Calculated properties

With DFT-PBEsol, we obtain for ordered GaAs0.5Sb0.5 (Cm) a formation energy of 0.0 eV/atom.

Calculations on Li2VNbO6 (R3) with DFT-PBE yield a formation energy of -2.5 eV/atom.

With DFT-PBEsol, we obtain for In2FeF4 (I4/mmm) a formation energy of -1.6 eV/atom.

With DFT-PBE, we obtain for PdCuNiSn (Pmm2) (remark: doubtful: it includes the strain energy of another functional's geometry) a formation energy of -0.2 eV/atom.

With DFT-PBEsol, we obtain for Ba2CeSnO6 (P4/mmm) a formation energy of -2.8 eV/atom.

Calculations on Mn6SnGeC2 (P4/mmm) with DFT (LDA) (remark: doubtful: it includes the strain energy of another functional's geometry) yield a formation energy of -0.1 eV/atom.

Calculations on Cd2SeTe (P3m1) with PBEsol+D3(BJ) yield a formation energy of -0.3 eV/atom.

With PET-OMat-S (machine-learned potential), we obtain for In2CN (R-3m) a formation energy of 0.9 eV/atom.

Calculations on La2Y2Al2O9 (P3m1) with DFT-r2SCAN yield a formation energy of -3.2 eV/atom.

Calculations on ordered AlAs0.75Sb0.25 (Pmm2) with DFT-PBEsol yield a formation energy of -0.3 eV/atom.

With SevenNet-l3i5 (machine-learned potential), we obtain for ZnBi2O6 (P42/mnm) a formation energy of -0.9 eV/atom.

With DFT-PBEsol, we obtain for L10 NiFe (P4/mmm) (started as Cmmm) a formation energy of -0.1 eV/atom.